With ωB97M-V//r2SCAN+rVV10, we obtain for TiCl4 on the (001) face of fluorinated monoclinic HfO2 with 7.6 bridging F/nm² (molecular adsorbate, areal density 0.95 nm⁻²) (remark: not checked against measurements; one of several forms of this termination; the surface is metastable, as it has a lower form) an Ead (negative values indicate attraction to the surface) of -2.20 eV.
Calculations on Ir(acac)(CO)2 adsorbed on Ir(111) precovered with 5.0 O per nm² (1.61 nm² cell, acac: acetylacetonate) with optB88-vdW//rev-vdW-DF2 (remark: the same calculation in rev-vdW-DF2 missed its lab check on clean surfaces) yield an adsorption energy, with more negative values meaning stronger binding of -2.53 eV and a ΔΔE_ads vs. clean surface (positive = weaker binding) of 0.47 eV.
Calculations on XeF2 adsorbed on α-cristobalite SiO2(101) with 4.9 Si-CH3 per nm² (coverage 0.61 per nm², intact) with RPBE-D3//r2SCAN+rVV10 (remark: not checked against measurements; at best metastable, as a reacted form is lower in r2SCAN+rVV10) yield an Ead (negative values indicate attraction to the surface) of -0.24 eV.
Calculations on MoOBr adsorbed on Mo(110) with rev-vdW-DF2 (remark: this method missed its lab check) yield an adsorption energy, with more negative values meaning stronger binding of -6.12 eV and a reaction energy to form it from solid molybdenum and gaseous HBr, H2O and H2 of -2.73 eV.
Calculations on HfI4 adsorbed on a free monolayer of MoS2 (coverage 0.72 per nm², intact) with HSE06-D3//r2SCAN+rVV10 (remark: not checked against measurements) yield an Ead (negative values indicate attraction to the surface) of -1.10 eV.
With RPBE-D3//r2SCAN+rVV10, we obtain for benzotriazole adsorbed on bare anatase TiO2(101) (molecular adsorbate, areal density 0.86 nm⁻²) an Ead (negative values indicate attraction to the surface) of -1.18 eV.
Calculations on adsorbed CH4 on an unsupported WSe2 monolayer (molecular adsorbate, areal density 0.66 nm⁻²) with r2SCAN+rVV10 (remark: not checked against measurements) yield an Ead (negative values indicate attraction to the surface) of -0.12 eV.
Calculations on GaCl3 on an a-Al2O3 surface with an OH density of 7.2 nm⁻² (molecular adsorbate, areal density 0.90 nm⁻²) with r2SCAN+rVV10 in VASP (remark: not checked against measurements; one small patch, and a learned potential made the glass; counts from the monomer, though the vapour can be largely dimers; the surface is metastable, as it has a lower form; a bond of the surface opens) yield an Ead (negative values indicate attraction to the surface) of -2.25 eV.
With rev-vdW-DF2, we obtain for HfCl4/H(1 ML, fcc)/Co(0001) (molecular adsorbate, areal density 1.19 nm⁻²) (remark: not checked against measurements) an Ead (negative values indicate attraction to the surface) of -0.41 eV.
With RPBE//rev-vdW-DF2, we obtain for SiCl3F adsorbed on the Si-terminated C54 TiSi2(111) surface (remark: the same calculation in rev-vdW-DF2 missed its lab check) an adsorption energy, with more negative values meaning stronger binding of 0.20 eV and an E_form using HF, SiH4, HCl and H2 gases as references of -3.01 eV.
Calculations on CO2 on clean Rh(111) (molecular adsorbate, areal density 1.01 nm⁻²) with rev-vdW-DF2 (remark: the same calculation in r2SCAN+rVV10 missed its lab check) yield an Ead (negative values indicate attraction to the surface) of -0.16 eV.
With ωB97M-V//r2SCAN+rVV10, we obtain for N2 adsorbed on hydroxylated monoclinic ZrO2(-111), with 4.5 bridging OH per nm² (coverage 0.75 per nm², intact) (remark: not checked against measurements) an Ead (negative values indicate attraction to the surface) of -0.33 eV.
With HSE06-D3//r2SCAN+rVV10, we obtain for acetylacetone (enol) adsorbed on bare α-MoO3(010) (molecular adsorbate, areal density 0.77 nm⁻²) an Ead (negative values indicate attraction to the surface) of -0.40 eV.
Calculations on HiPr-amd adsorbed on Si-terminated CoSi2(111) (HiPr-amd: N,N'-diisopropylacetamidine) with optB88-vdW//rev-vdW-DF2 (remark: the same calculation in rev-vdW-DF2 missed its lab check) yield an adsorption energy, with more negative values meaning stronger binding of -1.67 eV and a formation energy taking CH4(g), NH3(g) and H2(g) as reference states of 4.96 eV.
With ωB97M-V//r2SCAN+rVV10, we obtain for HCl adsorbed on bare β-Si3N4(10-10) (coverage 0.76 per nm², intact) (remark: not checked against measurements; at best metastable, as a reacted form is lower in r2SCAN+rVV10) an Ead (negative values indicate attraction to the surface) of -0.65 eV.
Calculations on Zr(NMe2)4 adsorbed on Si0.5Ge0.5(100)-(2×1), with one H on each dimer atom (molecular adsorbate, areal density 0.82 nm⁻²) with RPBE-D3//r2SCAN+rVV10 (remark: not checked against measurements; one random arrangement of the alloy) yield an Ead (negative values indicate attraction to the surface) of -0.65 eV.
With rev-vdW-DF2//r2SCAN+rVV10, we obtain for XeF2 adsorbed on H-terminated Ge(100)-(2×1) with one H per dimer atom (molecular adsorbate, areal density 0.78 nm⁻²) (remark: not checked against measurements; at best metastable, as a reacted form is lower in r2SCAN+rVV10) an Ead (negative values indicate attraction to the surface) of -0.18 eV.
With RPBE//rev-vdW-DF2, we obtain for SiCl2 adsorbed on Si-terminated TiSi(210) (axes b < c < a) (remark: the same calculation in rev-vdW-DF2 missed its lab check) an adsorption energy, with more negative values meaning stronger binding of -1.47 eV and a formation energy taking HCl(g), SiH4(g) and H2(g) as reference states of -1.55 eV.
Calculations on N2H4 adsorbed on Cl-precovered Ru(0001) with 6.9 Cl atoms per nm² (in-plane cell area 1.02 nm²) with optB88-vdW//rev-vdW-DF2 (remark: the same calculation in rev-vdW-DF2 missed its lab check on clean surfaces) yield an adsorption energy, with more negative values meaning stronger binding of -1.76 eV and a ΔΔE_ads vs. clean surface (positive = weaker binding) of -0.09 eV.
Calculations on SiCl4 on fluorinated bixbyite In2O3(111) (10.1 F/nm²) (molecular adsorbate, areal density 0.56 nm⁻²) with rev-vdW-DF2//r2SCAN+rVV10 (remark: not checked against measurements; one of several forms of this termination; at best metastable, as a reacted form is lower in r2SCAN+rVV10; a bond of the surface opens) yield an Ead (negative values indicate attraction to the surface) of -0.40 eV.
Calculations on SiH(NMe2)3 adsorbed on fluorinated wurtzite ZnO(10-10), with 11.9 F per nm² (molecular adsorbate, areal density 0.75 nm⁻²) with RPBE-D3//r2SCAN+rVV10 (remark: not checked against measurements; the surface is metastable, as it has a lower form; a bond of the surface opens) yield an Ead (negative values indicate attraction to the surface) of -1.50 eV.
Calculations on 3-hexyne adsorbed on diamond(100)-(2×1), with one H on each dimer atom (molecular adsorbate, areal density 0.99 nm⁻²) with r2SCAN+rVV10 (remark: not checked against measurements) yield an Ead (negative values indicate attraction to the surface) of -0.52 eV.
Calculations on Si(OEt)4 adsorbed on hydroxylated bixbyite Y2O3(111), with 3.1 bridging OH per nm² (molecular adsorbate, areal density 0.52 nm⁻²) with RPBE-D3//r2SCAN+rVV10 (remark: not checked against measurements) yield an Ead (negative values indicate attraction to the surface) of -1.95 eV.
With RPBE//rev-vdW-DF2, we obtain for the Al[N(CH3)2]3 adsorbate on the Al-terminated Al3Ta(110) slab (remark: the same calculation in rev-vdW-DF2 missed its lab check) an adsorption energy, with more negative values meaning stronger binding of -1.16 eV and a reaction energy to form it from solid aluminum and gaseous CH4, NH3 and H2 of 5.30 eV.